Relaxed structures from a DFT study of interstitial H in amorphous In2O3 (in cells of 150 atoms)

They can include metastable forms and reference structures, such as a clean host or a free molecule. Learned potentials proposed many of the starting structures, and made any amorphous part.

A periodic cell (1 H, 60 In and 90 O atoms, charge +1), relaxed in r2SCAN:
151
Lattice="12.5495 0 0 0 12.5495 0 0 0 12.5495" pbc="T T T"
In 5.474 12.195 0.024
O 10.518 7.544 0.169
In 11.42 12.105 0.171
In 9.013 6.07 0.368
O 7.339 4.798 0.47
In 12.451 8.289 0.537
O 10.165 4.121 0.577
In 5.6 5.81 0.619
O 3.851 4.7 0.708
In 3.364 9.065 0.69
O 5.273 10.194 0.669
O 1.747 2.217 0.895
In 12.258 3.326 0.926
O 1.935 7.461 0.913
O 11.288 10.065 0.985
O 7.572 7.681 1.087
In 9.29 9.218 1.116
O 9.982 0.598 1.196
O 1.037 4.916 1.227
In 1.868 12.508 1.379
O 7.372 2.537 1.767
In 7.991 0.389 1.878
O 1.959 10.294 1.97
O 5.878 12.445 2.113
In 2.675 3.686 2.216
O 8.025 10.699 2.205
O 12.479 12.342 2.172
In 9.148 3.598 2.486
O 9.307 5.808 2.512
O 4.262 8.753 2.641
O 12.342 8.06 2.657
O 4.363 2.627 2.753
O 11.287 2.957 2.806
O 5.873 5.827 2.831
In 5.941 10.208 2.765
In 1.479 6.778 2.942
In 12.322 10.278 2.896
In 10.941 0.778 3.123
O 9.415 8.391 3.155
O 2.563 0.285 3.333
In 7.673 6.94 3.332
In 6.045 3.584 3.401
O 9.009 1.364 3.531
O 3.043 5.434 3.527
In 4.606 0.7 3.61
In 10.812 6.91 3.786
In 4.456 7.072 3.824
O 10.53 11.116 3.836
In 2.743 10.058 4.005
O 1.488 3.088 4.099
O 7.891 3.97 4.13
O 6.775 8.723 4.132
O 4.615 11.111 4.139
In 8.654 10.07 4.217
O 0.27 5.818 4.357
O 2.435 7.962 4.538
In 12.012 3.844 4.598
O 6.181 1.744 4.684
O 0.734 10.595 4.77
In 1.588 1.051 5.012
O 10.409 5.163 4.954
O 11.931 0.963 5.067
O 7.338 11.559 5.103
In 8.06 1.004 5.287
In 2.629 4.364 5.383
O 4.704 3.994 5.499
O 11.316 8.03 5.506
O 7.44 6.297 5.56
In 11.402 11.495 5.665
O 3.821 0.76 5.888
In 8.712 4.625 5.927
O 4.879 7.17 5.859
O 8.786 9.458 6.244
O 3.231 10.106 6.248
In 4.973 11.385 6.191
In 0.298 6.896 6.295
O 8.876 2.503 6.548
O 9.635 12.465 6.486
In 5.302 2.178 6.564
O 11.82 3.387 6.622
In 7.064 8.114 6.638
In 3.22 8.001 6.711
O 1.987 2.685 6.761
In 5.587 5.373 6.804
O 1.992 5.757 6.809
O 1.35 12.464 6.775
H 1.072 2.96 7.014
In 10.844 1.59 7.086
In 1.262 10.425 7.104
In 7.948 11.241 7.193
O 6.251 0.238 7.275
O 11.615 10.277 7.287
In 10.387 8.415 7.35
O 6.091 9.961 7.398
O 1.329 8.346 7.554
O 6.427 3.593 7.849
In 2.67 0.917 7.983
O 9.01 4.797 8.043
O 11.607 6.636 8.015
O 6.238 6.747 8.192
O 8.588 7.702 8.194
In 11.219 4.611 8.344
O 4.098 5.17 8.393
O 11.868 0.411 8.513
O 4.349 2.06 8.511
In 8.297 2.766 8.614
O 3.764 8.471 8.757
In 2.111 4.934 8.898
O 0.515 3.716 9.018
O 3.816 11.833 8.986
O 10.457 2.65 9.105
O 8.674 10.853 9.058
In 5.015 10.071 9.32
O 1 10.548 9.315
In 11.35 11.025 9.282
In 5.657 0.613 9.364
In 7.785 5.886 9.377
O 7.692 1.019 9.509
O 10.624 8.993 9.521
In 4.962 3.766 9.706
In 12.507 1.85 9.849
In 4.758 6.937 9.842
In 1.788 8.568 9.808
In 8.475 8.94 9.91
O 1.964 1.158 10.029
O 6.284 8.604 10.19
O 2.534 6.569 10.276
O 11.057 5.156 10.426
In 10.991 7.178 10.492
O 8.152 3.605 10.613
O 5.946 5.393 10.627
O 6.024 11.493 10.604
O 2.932 3.98 10.736
In 2.273 11.631 10.689
In 8.347 12.005 10.814
O 8.753 6.929 10.877
O 10.45 11.949 10.914
In 10.154 3.442 11.143
O 0.286 7.939 11.111
O 5.246 2.205 11.184
O 3.053 9.723 11.211
In 3.026 2.158 11.7
O 11.775 2.219 11.764
O 8.297 9.924 11.853
O 0.836 11.982 12.137
In 7.04 2.808 12.245
In 2.373 5.711 12.199
In 6.462 8.799 12.247
O 4.708 7.47 12.274
O 3.472 0.165 12.37
O 7.389 0.588 12.352

A periodic cell (60 In and 90 O atoms), relaxed in r2SCAN:
150
Lattice="12.5495 0 0 0 12.5495 0 0 0 12.5495" pbc="T T T"
In 5.477 12.183 0.017
O 10.521 7.541 0.166
In 11.428 12.119 0.153
In 9.007 6.065 0.349
O 7.33 4.803 0.475
In 12.464 8.288 0.531
O 10.159 4.1 0.598
In 5.575 5.787 0.594
O 3.82 4.682 0.67
In 3.373 9.039 0.661
O 5.278 10.182 0.664
O 1.761 2.204 0.887
In 12.251 3.308 0.934
O 1.933 7.434 0.891
O 11.299 10.069 0.971
O 7.587 7.699 1.095
In 9.293 9.221 1.101
O 9.982 0.583 1.197
O 1.034 4.896 1.209
In 1.882 12.48 1.321
O 7.38 2.533 1.79
In 7.993 0.386 1.887
O 1.951 10.268 1.934
O 5.878 12.433 2.11
In 2.679 3.673 2.211
O 8.034 10.7 2.188
O 12.499 12.359 2.152
In 9.158 3.605 2.524
O 9.29 5.812 2.493
O 4.266 8.76 2.643
O 4.368 2.616 2.737
O 12.345 8.057 2.652
O 11.319 2.953 2.826
O 5.853 5.836 2.812
In 5.948 10.212 2.77
In 1.459 6.734 2.922
In 12.337 10.284 2.88
In 10.947 0.783 3.108
O 9.435 8.39 3.142
O 2.605 0.227 3.263
In 7.664 6.951 3.315
In 6.021 3.605 3.438
O 9.025 1.385 3.531
O 3.009 5.382 3.543
In 4.627 0.693 3.616
In 10.808 6.885 3.775
In 4.416 7.047 3.808
O 10.549 11.118 3.815
In 2.765 10.043 3.97
O 7.878 3.974 4.144
O 6.803 8.742 4.129
O 1.502 2.99 4.211
In 8.674 10.066 4.198
O 4.637 11.108 4.177
O 0.241 5.795 4.348
O 2.419 7.956 4.486
O 6.175 1.745 4.691
In 12.035 3.801 4.662
O 0.762 10.71 4.737
In 1.554 0.897 4.916
O 10.386 5.108 4.888
O 11.916 0.969 5.058
O 7.413 11.582 5.051
In 8.062 1.03 5.286
O 4.789 4.037 5.423
In 2.661 4.287 5.452
O 7.465 6.321 5.543
O 11.303 8.009 5.5
In 11.366 11.509 5.661
O 3.782 0.798 5.845
O 4.88 7.195 5.831
In 8.718 4.628 5.934
O 8.794 9.472 6.236
O 3.182 10.085 6.219
In 0.277 6.877 6.307
In 4.866 11.399 6.258
O 9.642 12.486 6.509
In 5.264 2.215 6.557
O 8.865 2.509 6.559
In 7.05 8.139 6.609
O 11.737 3.432 6.684
O 2.056 5.86 6.748
In 3.164 7.948 6.681
In 5.609 5.397 6.784
O 1.357 12.54 6.789
In 10.844 1.608 7.121
O 2.358 3.057 7.144
In 1.272 10.476 7.12
O 6.236 0.234 7.218
In 7.924 11.252 7.157
In 10.387 8.43 7.346
O 11.623 10.298 7.274
O 6.072 9.974 7.387
O 1.28 8.381 7.53
O 6.431 3.605 7.818
In 2.641 1.111 7.949
O 11.576 6.644 8.021
O 8.976 4.805 8.051
O 6.247 6.776 8.169
O 8.587 7.718 8.183
In 11.176 4.627 8.407
O 4.149 5.184 8.384
O 11.879 0.424 8.538
O 4.448 2.022 8.566
In 8.272 2.769 8.621
In 2.158 4.633 8.672
O 3.738 8.454 8.704
O 3.806 11.813 8.885
O 8.645 10.87 9.033
O 10.417 2.635 9.138
In 5.676 0.544 9.319
O 0.396 3.853 9.317
In 4.963 10.043 9.329
O 0.99 10.532 9.309
In 11.355 11.035 9.279
In 7.789 5.931 9.378
O 7.696 0.986 9.473
O 10.605 9.019 9.513
In 5.01 3.759 9.713
In 4.709 6.897 9.785
In 1.777 8.513 9.771
In 12.508 1.878 9.867
In 8.435 8.97 9.882
O 1.969 1.173 10.018
O 2.542 6.536 10.232
O 6.248 8.598 10.179
O 10.777 5.205 10.444
In 10.954 7.215 10.502
O 8.113 3.549 10.638
O 5.955 5.415 10.622
O 6.003 11.473 10.599
In 2.281 11.634 10.626
O 2.975 3.939 10.664
In 8.345 12.002 10.809
O 8.673 7.013 10.904
O 10.442 11.941 10.91
O 0.273 7.929 11.098
O 5.251 2.215 11.243
In 10.114 3.391 11.174
O 3.072 9.719 11.161
In 3.062 2.162 11.696
O 11.747 2.171 11.796
O 8.286 9.938 11.84
In 2.348 5.675 12.116
O 0.838 11.957 12.092
In 6.466 8.777 12.234
O 3.474 0.143 12.332
In 7.023 2.796 12.287
O 4.711 7.473 12.298
O 7.394 0.569 12.358

A periodic cell (60 In and 90 O atoms), relaxed in HSE06:
150
Lattice="12.5495 0 0 0 12.5495 0 0 0 12.5495" pbc="T T T"
In 5.474 12.171 0.022
O 10.499 7.536 0.166
In 11.427 12.053 0.156
O 7.294 4.827 0.443
In 8.973 6.079 0.354
In 12.444 8.254 0.539
O 10.163 4.137 0.59
O 3.821 4.714 0.684
In 5.566 5.814 0.661
In 3.365 9.032 0.692
O 5.278 10.181 0.684
O 1.784 2.216 0.881
In 12.246 3.325 0.927
O 1.917 7.433 0.915
O 11.299 10.037 0.986
O 7.578 7.711 1.092
In 9.28 9.217 1.109
O 9.999 0.534 1.19
O 1.04 4.884 1.19
In 1.876 12.494 1.332
O 7.432 2.541 1.763
In 8.004 0.388 1.866
O 1.971 10.282 1.964
O 5.887 12.446 2.108
In 2.693 3.677 2.198
O 8.03 10.697 2.197
O 12.498 12.331 2.152
In 9.164 3.628 2.513
O 9.251 5.823 2.492
O 12.335 8.048 2.653
O 4.272 8.746 2.662
O 4.385 2.646 2.756
O 11.312 2.947 2.81
O 5.852 5.844 2.847
In 5.948 10.214 2.775
In 1.445 6.736 2.938
In 12.348 10.274 2.891
In 10.955 0.769 3.096
O 9.426 8.388 3.147
O 2.603 0.297 3.257
In 7.656 6.973 3.322
O 9.031 1.338 3.519
In 6.027 3.605 3.481
O 2.99 5.378 3.541
In 4.628 0.706 3.601
In 10.795 6.893 3.788
In 4.389 7.034 3.818
O 10.566 11.093 3.832
In 2.766 10.022 3.982
O 7.891 3.93 4.147
O 6.814 8.758 4.133
O 1.488 3.001 4.236
In 8.681 10.075 4.198
O 4.623 11.117 4.155
O 0.221 5.802 4.346
O 2.412 7.948 4.489
In 12.026 3.81 4.647
O 6.171 1.735 4.705
O 0.777 10.687 4.74
O 10.364 5.094 4.844
In 1.559 0.908 4.928
O 11.932 0.943 5.038
O 7.427 11.588 5.064
In 8.07 1.035 5.271
O 4.788 4.031 5.439
In 2.665 4.276 5.453
O 7.469 6.315 5.536
O 11.304 8.001 5.505
In 11.378 11.515 5.663
O 3.799 0.786 5.848
O 4.85 7.167 5.826
In 8.72 4.619 5.924
O 8.8 9.472 6.231
O 3.2 10.079 6.22
In 4.883 11.397 6.223
In 0.291 6.89 6.304
O 9.652 12.488 6.507
In 5.262 2.2 6.569
O 8.837 2.501 6.57
O 11.686 3.422 6.65
In 7.07 8.134 6.596
O 2.042 5.835 6.74
In 3.178 7.955 6.703
In 5.594 5.393 6.796
O 1.382 12.531 6.793
In 10.818 1.611 7.139
O 2.395 3.029 7.138
In 1.288 10.469 7.118
In 7.931 11.249 7.146
O 6.222 0.207 7.228
In 10.39 8.43 7.341
O 6.072 9.963 7.349
O 11.64 10.308 7.273
O 1.304 8.378 7.532
O 6.414 3.599 7.818
In 2.662 1.087 7.961
O 8.954 4.81 8.039
O 11.563 6.636 7.97
O 6.235 6.802 8.134
O 8.584 7.738 8.178
In 11.174 4.632 8.378
O 4.137 5.189 8.391
O 11.863 0.439 8.553
O 4.459 2.005 8.583
In 8.262 2.782 8.634
In 2.17 4.591 8.647
O 3.742 8.47 8.729
O 3.803 11.797 8.921
O 8.563 10.863 9.04
O 10.41 2.659 9.121
O 0.399 3.84 9.25
In 5.686 0.529 9.316
In 7.779 5.968 9.337
In 5.008 10.047 9.278
O 1.006 10.529 9.312
In 11.4 11.03 9.28
O 7.69 0.994 9.474
O 10.599 9.025 9.493
In 5.006 3.761 9.715
In 4.712 6.899 9.779
In 1.791 8.52 9.815
In 12.513 1.894 9.857
In 8.436 8.974 9.887
O 1.963 1.165 10.015
O 6.243 8.601 10.185
O 2.575 6.566 10.281
O 10.819 5.229 10.402
O 5.983 5.423 10.544
In 10.937 7.231 10.51
O 5.984 11.471 10.601
In 2.285 11.627 10.648
O 8.14 3.515 10.661
O 2.969 3.934 10.66
In 8.348 12.008 10.802
O 8.685 7.005 10.88
O 10.444 11.886 10.908
O 0.249 7.941 11.103
In 10.134 3.448 11.157
O 3.002 9.712 11.231
O 5.249 2.255 11.262
In 3.061 2.154 11.682
O 11.761 2.248 11.766
O 8.282 9.926 11.844
In 2.357 5.68 12.13
O 0.836 11.992 12.101
In 6.456 8.79 12.235
O 3.48 0.149 12.338
In 7.027 2.804 12.284
O 4.732 7.481 12.34
O 7.384 0.551 12.35

A periodic cell (1 H, 60 In and 90 O atoms, charge +1), relaxed in r2SCAN:
151
Lattice="12.5495 0 0 0 12.5495 0 0 0 12.5495" pbc="T T T"
In 5.475 12.172 0.007
O 10.523 7.539 0.171
In 11.418 12.107 0.151
In 9.017 6.062 0.362
O 7.344 4.792 0.468
In 12.466 8.29 0.532
O 10.166 4.106 0.593
In 5.598 5.793 0.598
O 3.848 4.68 0.687
In 3.372 9.044 0.659
O 5.279 10.172 0.654
O 1.76 2.207 0.888
In 12.261 3.318 0.933
O 1.939 7.439 0.891
O 11.295 10.065 0.972
O 7.58 7.68 1.095
In 9.292 9.218 1.103
O 9.979 0.588 1.186
O 1.049 4.9 1.229
In 1.875 12.48 1.32
O 7.367 2.528 1.772
In 7.99 0.378 1.871
O 1.946 10.266 1.933
O 5.878 12.427 2.097
In 2.688 3.672 2.211
O 8.031 10.695 2.19
O 12.496 12.353 2.155
In 9.154 3.586 2.498
O 9.31 5.797 2.518
O 4.26 8.76 2.636
O 4.371 2.616 2.743
O 12.346 8.052 2.652
O 11.317 2.953 2.821
O 5.865 5.826 2.818
In 5.945 10.207 2.757
In 1.468 6.745 2.921
In 12.332 10.279 2.88
In 10.944 0.776 3.099
O 9.426 8.382 3.145
O 2.61 0.23 3.254
In 7.67 6.946 3.315
In 6.042 3.59 3.402
O 9.021 1.382 3.511
O 3.029 5.401 3.529
In 4.63 0.693 3.601
In 10.811 6.883 3.784
In 4.441 7.061 3.808
O 10.536 11.11 3.809
In 2.762 10.041 3.965
O 7.889 3.965 4.135
O 6.784 8.731 4.122
O 1.518 2.997 4.227
In 8.66 10.059 4.201
O 4.633 11.111 4.159
O 0.268 5.786 4.351
O 2.424 7.957 4.5
In 12.034 3.801 4.642
O 6.191 1.738 4.674
O 0.763 10.709 4.736
In 1.55 0.875 4.898
O 10.429 5.124 4.977
O 11.91 0.96 5.051
O 7.395 11.58 5.068
In 8.085 1.024 5.276
In 2.649 4.353 5.414
O 4.728 4 5.474
O 7.447 6.31 5.542
O 11.313 8.027 5.49
In 11.355 11.493 5.652
O 4.873 7.175 5.839
O 3.769 0.808 5.861
In 8.705 4.633 5.926
O 8.789 9.463 6.236
O 3.193 10.101 6.223
In 4.902 11.39 6.224
In 0.285 6.886 6.291
In 5.308 2.182 6.544
O 8.915 2.514 6.54
O 9.639 12.481 6.507
In 7.056 8.125 6.624
O 11.919 3.374 6.696
In 3.183 7.974 6.686
In 5.602 5.381 6.785
O 2.037 5.832 6.78
O 1.334 12.531 6.777
In 10.863 1.594 7.113
O 2.065 2.995 7.126
H 1.073 3.065 7.077
In 1.26 10.463 7.101
O 6.222 0.23 7.237
In 7.926 11.248 7.165
In 10.389 8.42 7.343
O 11.619 10.293 7.272
O 6.074 9.965 7.384
O 1.296 8.374 7.529
O 6.442 3.589 7.811
In 2.66 0.997 7.963
O 8.989 4.799 8.04
O 11.595 6.638 8.004
O 6.248 6.752 8.176
O 8.591 7.705 8.185
In 11.183 4.63 8.387
O 4.123 5.16 8.372
O 11.89 0.425 8.541
O 4.384 2.058 8.503
In 8.293 2.764 8.607
O 3.747 8.458 8.72
In 2.132 4.82 8.818
O 3.802 11.831 8.918
O 8.652 10.862 9.033
O 10.441 2.646 9.114
In 5.654 0.594 9.337
O 0.417 3.85 9.275
In 4.979 10.057 9.318
O 0.995 10.543 9.299
In 11.354 11.034 9.277
In 7.802 5.912 9.383
O 7.688 0.995 9.46
O 10.612 9.011 9.507
In 4.996 3.762 9.697
In 4.74 6.917 9.801
In 1.776 8.537 9.774
In 12.515 1.877 9.872
In 8.446 8.962 9.885
O 1.972 1.173 10.019
O 2.532 6.539 10.234
O 6.256 8.603 10.174
O 10.81 5.207 10.428
In 10.957 7.216 10.512
O 8.128 3.557 10.62
O 5.955 5.401 10.616
O 6.004 11.488 10.583
In 2.273 11.631 10.644
O 2.973 3.961 10.702
In 8.339 12.004 10.796
O 8.68 7.002 10.907
O 10.438 11.945 10.903
O 0.278 7.935 11.099
O 5.252 2.194 11.181
In 10.126 3.406 11.164
O 3.062 9.718 11.168
In 3.052 2.158 11.693
O 11.755 2.193 11.788
O 8.287 9.932 11.842
O 0.828 11.969 12.094
In 2.38 5.691 12.155
In 6.472 8.77 12.23
O 3.474 0.147 12.333
O 7.387 0.574 12.344
In 7.026 2.792 12.258
O 4.708 7.458 12.275

A periodic cell (1 H, 60 In and 90 O atoms, charge +1), relaxed in HSE06:
151
Lattice="12.5495 0 0 0 12.5495 0 0 0 12.5495" pbc="T T T"
In 5.47 12.183 0.024
O 10.493 7.537 0.16
In 11.416 12.042 0.168
O 7.295 4.82 0.425
In 8.975 6.078 0.356
In 12.427 8.256 0.539
O 10.169 4.15 0.564
O 3.845 4.733 0.727
In 5.586 5.838 0.672
In 3.353 9.058 0.712
O 5.27 10.189 0.674
O 1.765 2.224 0.889
In 12.258 3.333 0.914
O 1.919 7.455 0.924
O 11.286 10.034 0.994
O 7.555 7.692 1.075
In 9.275 9.211 1.115
O 9.997 0.551 1.185
O 1.039 4.901 1.207
In 1.859 12.519 1.387
O 7.419 2.554 1.74
In 8 0.388 1.854
O 1.979 10.305 1.994
O 5.884 12.458 2.104
In 2.68 3.686 2.214
O 8.017 10.694 2.207
O 12.476 12.314 2.171
In 9.167 3.63 2.474
O 9.263 5.822 2.492
O 4.279 8.726 2.638
O 12.332 8.052 2.651
O 4.378 2.649 2.76
O 11.284 2.95 2.787
In 5.939 10.203 2.76
O 5.872 5.831 2.851
In 12.327 10.267 2.901
In 1.465 6.781 2.953
In 10.945 0.765 3.107
O 9.406 8.389 3.151
O 2.56 0.343 3.327
In 7.661 6.958 3.332
In 6.073 3.56 3.391
O 9.012 1.312 3.515
O 3.017 5.431 3.532
In 4.604 0.708 3.592
In 10.797 6.917 3.79
In 4.426 7.051 3.824
O 10.542 11.092 3.846
In 2.743 10.045 4.01
O 1.48 3.102 4.107
O 7.904 3.928 4.123
O 6.789 8.739 4.131
O 4.605 11.113 4.113
In 8.657 10.076 4.209
O 0.246 5.83 4.352
O 2.433 7.965 4.528
In 12.011 3.853 4.58
O 6.176 1.734 4.686
O 0.741 10.582 4.768
O 10.377 5.137 4.878
O 11.941 0.941 5.049
In 1.584 1.054 5.023
O 7.347 11.566 5.109
In 8.065 1.008 5.269
In 2.626 4.352 5.39
O 4.688 3.984 5.527
O 7.448 6.295 5.543
O 11.313 8.013 5.509
In 11.405 11.5 5.661
O 4.845 7.141 5.844
O 3.838 0.745 5.886
In 8.713 4.616 5.908
O 8.791 9.463 6.233
O 3.244 10.11 6.241
In 4.993 11.389 6.154
In 0.314 6.906 6.29
O 9.64 12.469 6.479
In 5.301 2.166 6.564
O 8.847 2.495 6.553
O 11.758 3.385 6.585
In 7.084 8.111 6.614
O 1.994 2.643 6.747
In 3.248 8.032 6.723
In 5.566 5.368 6.811
O 1.962 5.719 6.808
O 1.371 12.45 6.78
In 10.822 1.594 7.09
H 1.115 2.944 7.06
In 1.269 10.419 7.094
In 7.952 11.241 7.177
O 6.238 0.215 7.281
In 10.39 8.418 7.341
O 11.627 10.287 7.281
O 6.086 9.95 7.355
O 1.358 8.345 7.543
O 6.412 3.587 7.843
In 2.693 0.885 7.986
O 8.991 4.803 8.023
O 11.597 6.632 7.969
O 6.227 6.776 8.145
O 8.586 7.723 8.183
In 11.219 4.616 8.311
O 4.087 5.181 8.403
O 11.849 0.429 8.522
O 4.357 2.042 8.515
In 8.289 2.78 8.62
O 3.767 8.487 8.785
In 2.109 4.951 8.912
O 0.529 3.715 8.951
O 3.812 11.816 9.013
O 10.456 2.678 9.081
O 8.597 10.848 9.058
In 7.78 5.927 9.324
In 5.057 10.08 9.269
O 1.01 10.541 9.314
In 11.388 11.025 9.277
In 5.666 0.61 9.362
O 7.689 1.024 9.499
O 10.616 9 9.497
In 4.958 3.767 9.695
In 12.519 1.877 9.823
In 4.767 6.941 9.833
In 1.793 8.573 9.84
In 8.476 8.947 9.908
O 1.959 1.149 10.019
O 6.281 8.611 10.183
O 2.525 6.569 10.291
O 11.079 5.182 10.378
O 5.978 5.398 10.535
In 10.975 7.193 10.489
O 8.182 3.564 10.631
O 6.009 11.497 10.6
O 2.93 3.975 10.741
In 2.27 11.626 10.705
O 8.757 6.923 10.846
In 8.347 12.012 10.8
O 10.448 11.893 10.909
In 10.177 3.494 11.122
O 0.26 7.954 11.11
O 5.248 2.232 11.182
O 2.977 9.716 11.272
In 3.021 2.148 11.684
O 11.8 2.296 11.722
O 8.29 9.911 11.85
O 0.833 12.011 12.144
In 7.045 2.813 12.233
In 2.376 5.71 12.208
In 6.451 8.808 12.236
O 7.38 0.574 12.343
O 4.721 7.467 12.273
O 3.476 0.17 12.37

A periodic cell (1 H, 60 In and 90 O atoms, charge +1), relaxed in r2SCAN:
151
Lattice="12.5495 0 0 0 12.5495 0 0 0 12.5495" pbc="T T T"
In 5.471 12.199 0.013
O 6.981 5.036 0.121
O 10.476 7.534 0.195
In 11.432 12.074 0.172
In 8.938 6.063 0.324
In 12.436 8.256 0.533
In 3.358 9.008 0.6
O 5.238 10.192 0.644
O 10.098 4.133 0.65
O 3.854 4.89 0.798
O 1.793 2.195 0.922
In 12.289 3.313 0.94
O 1.907 7.438 0.883
In 5.436 6.242 1.016
O 11.278 10.036 0.989
O 7.465 7.706 1.066
In 9.26 9.194 1.114
O 9.98 0.52 1.216
O 1.054 4.899 1.222
In 1.892 12.441 1.346
O 7.409 2.707 1.789
In 7.993 0.409 1.899
O 2.083 10.232 1.939
O 5.903 12.459 2.089
In 2.719 3.719 2.205
O 4.667 8.162 2.177
O 8.01 10.667 2.204
O 12.51 12.284 2.18
O 9.132 5.831 2.436
O 4.357 2.588 2.736
In 9.241 3.661 2.678
O 12.333 8.04 2.667
In 5.963 10.062 2.673
O 11.385 2.899 2.802
In 1.486 6.764 2.937
In 12.246 10.24 2.912
O 5.938 5.736 3.014
In 10.965 0.769 3.104
O 9.423 8.385 3.172
O 2.583 0.095 3.343
O 9.032 1.384 3.521
In 6.036 3.554 3.458
In 7.678 6.957 3.451
In 4.622 0.653 3.581
O 3 5.395 3.605
In 10.809 6.852 3.746
O 10.515 11.136 3.849
In 4.421 7.022 3.88
In 2.652 10.243 4.034
O 4.656 10.962 4.05
O 1.546 3.002 4.219
O 6.781 8.742 4.194
In 8.645 10.099 4.221
O 7.869 3.844 4.271
O 2.562 8.088 4.347
O 0.244 5.816 4.378
In 12.1 3.776 4.639
O 10.323 4.912 4.559
O 6.162 1.69 4.671
O 0.671 10.646 4.769
In 1.6 0.973 4.968
O 11.937 1.015 5.066
O 7.351 11.602 5.097
In 8.067 1.066 5.287
O 4.802 4.013 5.455
In 2.688 4.291 5.492
O 11.233 7.868 5.539
O 7.577 6.332 5.588
In 11.371 11.558 5.684
O 3.814 0.75 5.788
In 8.813 4.599 5.943
O 4.89 7.183 5.866
In 5.001 11.373 6.122
O 8.806 9.516 6.246
O 3.199 10.153 6.227
In 0.266 6.839 6.373
O 9.64 12.514 6.492
In 5.273 2.178 6.551
O 8.874 2.499 6.612
In 7.057 8.173 6.6
O 11.648 3.532 6.659
In 3.186 8.005 6.673
In 5.633 5.374 6.805
O 2.082 5.881 6.76
O 1.365 12.545 6.793
In 10.842 1.652 7.128
O 2.329 3.033 7.148
O 6.226 0.232 7.238
In 1.273 10.495 7.159
In 7.95 11.295 7.193
O 11.619 10.305 7.271
In 10.399 8.463 7.355
O 6.089 9.995 7.376
O 1.286 8.395 7.49
O 6.445 3.578 7.823
In 2.635 1.092 7.989
O 9.024 4.804 8.05
O 11.584 6.654 8.105
O 6.236 6.831 8.117
O 8.599 7.774 8.172
O 4.168 5.171 8.405
O 11.873 0.435 8.512
In 11.205 4.622 8.484
O 4.439 2.009 8.554
In 8.275 2.781 8.674
In 2.174 4.652 8.711
O 3.736 8.452 8.706
O 8.735 10.909 9.042
O 3.779 11.831 8.968
O 10.423 2.64 9.178
In 7.844 6.033 9.244
In 5.665 0.532 9.332
O 0.427 3.818 9.326
In 4.958 10.058 9.287
O 0.966 10.526 9.318
In 11.319 11.054 9.272
O 7.689 0.97 9.46
O 10.625 9.023 9.529
In 5.028 3.723 9.693
In 4.731 6.897 9.795
In 1.765 8.496 9.767
In 12.478 1.856 9.891
In 8.478 9.012 9.895
O 1.94 1.168 10.042
O 6.311 8.648 10.096
O 2.499 6.497 10.182
O 6.121 5.371 10.406
O 10.796 5.181 10.511
In 10.958 7.199 10.5
O 6.025 11.461 10.612
In 2.265 11.616 10.643
O 8.124 3.46 10.737
O 3.027 3.948 10.729
In 8.361 12.038 10.826
O 8.687 7.013 10.877
O 10.461 11.993 10.917
O 0.264 7.918 11.106
O 3.043 9.701 11.141
O 5.236 2.182 11.238
In 10.112 3.37 11.245
In 3.037 2.128 11.697
H 6.673 5.217 11.668
O 11.756 2.17 11.835
O 8.297 9.962 11.854
O 4.697 7.466 12.014
In 2.384 5.688 12.109
In 6.443 8.836 12.144
O 0.84 11.933 12.123
In 6.962 2.778 12.329
O 3.464 0.127 12.351
O 7.394 0.59 12.385
